When a germanium-for-silicon substitution (site 2 of 3) in Sn3Si3N8 (Pm) (1 out of 6) is calculated with HSE06@PBE, the computed maximum gap around the Fermi energy is 2.781 eV and the computed energy of the lowest unoccupied state relative to the highest occupied state is 2.781 eV.
When the (11-20) surface of CoFe (P-6m2) (4.9 Å film) is calculated with SevenNet-0 (machine-learned potential), the surface formation energy is 2.62 J/m^2.
We ran revPBE+D3(BJ) on the (100) surface of Au3CuSn4 (C2/m) (5.4 Å film) and found that its vacuum work function is 4.41 eV.
We ran DFT (PBE) on the (11-20) face of AlBN2 (P3m1) (4.3 Å thick layer) and found that its IP is 5.00 eV.
When Y2O3 (Ia-3) is measured, the electron affinity is 1.84 eV. When the (0001) face of hexagonal yttrium(III) oxide (P-3m1) (17.7 Å thick layer) is calculated with r2SCAN meta-GGA, the electron affinity is 1.80 eV.
When a neutral vacancy on the carbon sublattice (next to 4 Nb and 2 Ta) in TaNbC2 (Pmma) (supercell size: 32 atoms, reference: pure elements) is calculated with r2SCAN meta-GGA (remark: doubtful: it includes the strain energy of another functional's geometry), the E_f is 0.18 eV.
We ran DFT (PBEsol) on the (010) surface of Ru2PtNi (Cm) (8.0 Å film) and found that its surface formation energy is 2.92 J/m^2.
When BaNi2As2 (C2/m) is calculated with DFT (PBEsol), the lattice parameter a is 12.03 angstrom, the lattice parameter b is 4.119 angstrom, the unit cell dimension c is 4.155 angstrom, the D_calc is 6.917 g cm⁻³, the average nearest-neighbor distance is 2.529 angstrom and the lattice parameter β (conventional cell) is 109.4 degrees.
We ran DFT (PBEsol) on a (111) slab of PtFe3 (approximately 8 Å thick) and found that its vacuum work function is 5.03 eV.
We ran DFT-LDA on a sulfur-for-bromine substitution in MnNbBr6 (P-31m) (16.7% S-doped) and found that its D(E) averaged from about 0.4 eV below to about 0.4 eV above E_F is 0.294 states/eV per atom, its spin polarization near the Fermi level is 25.94 %, its M_tot per cell is 4.69 μ_B and its largest atomic spin magnetic moment is 3.907 μ_B.
In the lab, InP (F-43m) shows a surface energy of 0.86 J/m² ((110) face, fracture surface energy). When the (001) face of rock-salt indium(III) phosphide (16.4 Å thick layer) is calculated with DFT (PBEsol), the surface formation energy is 0.49 J/m^2.
We ran vdW-DF-cx on a neutral selenium antisite on the gallium site (site 2 of 2) in In2Ga2S3Se (P3m1) (32-atom supercell) (remark: doubtful) and found that its M_tot per cell is 0.980 μ_B and its largest atomic spin magnetic moment is 0.398 μ_B.